compound; functional; remark; result
gas-phase dissociation HfBr(NMe2)⁺ → Hf(NMe2)⁺ + Br; ωB97M-V//ωB97X-D3(BJ); not checked against measurements; ΔE_diss(0 K) 3.73 eV
gas-phase reaction InCl2(SH) → InCl2 + SH; a collision-limit estimate on CCSD(T)//PBE0-D3(BJ); not checked against measurements; "upper-bound log10 k(p→∞) at 200 °C, with k in s⁻¹ -14.5; upper-bound log10 k(p→∞) at 300 °C, with k in s⁻¹ -8.9; upper-bound log10 k(p→∞) at 400 °C, with k in s⁻¹ -5.0"